First-principles data

DFT-PBEsol run on wz-AlN:Sr,Zr with 4.17% Sr and 4.17% Zr as percentages of all cation sites, stress-free, one quasi-random Al44Sr2Zr2N48 cell, single domain (remark: the same calculation in r2SCAN+rVV10 missed its lab check) finished: d33 piezoelectric coefficient = 8.3 pm/V, d31 piezoelectric coefficient = -3.4 pm/V, d15 piezoelectric coefficient = -3.9 pm/V, effective piezoelectric coefficient d33,f of a clamped film along c = 5.84 pm/V
optB88-vdW//rev-vdW-DF2 run on Ta(C2H4)F4(ads) → TaF4(ads) + C2H4(ads) on Al3Ta(110) with Al termination (remark: the same calculation in rev-vdW-DF2 missed its lab check) finished: Ea from the adsorbed reactant = 0.85 eV
HSE06 on r2SCAN geometries run on non-crystalline In–Ga–Zn oxide with [In]:[Ga]:[Zn] = 3:1:2, O atom (bonded to 1 In, 1 Ga and 1 Zn; 2.91 Å from the defect) at interstitial H (charge +1; as a hydroxyl; nearest metals Ga at 2.4 Å, In at 2.6 Å, In at 2.6 Å, Zn at 2.7 Å and In at 2.8 Å) (remark: such values missed their lab check; a learned potential made the glass) finished: ¹⁷O quadrupole coupling constant (C_Q) = -3.22 MHz
hybrid DFT (HSE06) run on monoclinic (P21/c) ZrO2 with Sc on 3.12% of the cation sites and Ta on 3.12% of the cation sites, stress-free, one quasi-random Zr30ScTaO64 cell finished: direction-averaged clamped-strain static permittivity = 19.4, smallest principal value of εr^S (static) = 16.3, intermediate principal value of the clamped static dielectric tensor = 20.1, maximum principal static dielectric constant, strain-clamped = 21.8